Calculated properties

Formula  Symmetry  Case  Method  Result
orthorhombic BeSnPAs  I2_12_12_1  Ge dopant on a Sn site, 1 in 8  DFT (PBEsol)  ΔE_sub 0.07 eV
tetragonal Zr3Te  P4/mmm  (110) slab, 7.8 Å film  r2SCAN+D3(BJ)-ATM  calculated bandgap energy 0.00 eV